Crystal  Theory  Remark  Interfacial work of separation [J m-2]
Ag(100) (Fm-3m) on NaMgAs(001) (P4/nmm)  r2SCAN+rVV10  this method failed a lab check: work of separation  0.647